With B3LYP, we obtain for NaAg$_2$BiTe$_4$ [I$\bar{4}$2m, no. 121] (remark: doubtful: the run may have ended in a false, metastable or unconverged electronic or spin state) a theoretical direct gap E$_g$,dir of 0.281 eV.